Computed values

When the Cd5SeTe4(1 0 0) surface (I-4m2, no. 119) (9.1 Å film) is calculated with PBEsol+D3 (remark: doubtful: it includes the strain energy of another functional's geometry), the E_surf is 0.42 J m-2. We ran r2SCAN on the (110) surface of NbPtSi (Pnma) (4.9 Å film) and found that its E_surf is 2.18 J m-2. When the (1 1 0) surface of VO2(R) (6.4 Å film) is calculated with r2SCAN, the E_surf is 0.30 J m-2. We ran r²SCAN+SOC on the SrAu5Zn(1 0 0) surface (I-4m2, no. 119) (3.6 Å film) (remark: doubtful: it includes the strain energy of another functional's geometry) and found that its E_surf is 1.02 J m-2.